Computed values

GaSiGe2 in P1, triclinic, P1-ordered, unlike-pair fraction 50% by LDA → energy relative to the P2 ordering -5.931 meV atom⁻¹